Computed values

Task: estimate the RS-DDH result for a neutral lithium-site vacancy in ordered Rb0.5Li0.5Br [#71] (40 atoms per supercell).
Answer: calculated largest energy gap near the Fermi level 3.987 eV, calculated HOMO-LUMO gap 3.140 eV, total spin moment per cell 1 μB and largest local spin magnetic moment μ_spin 0.364 μB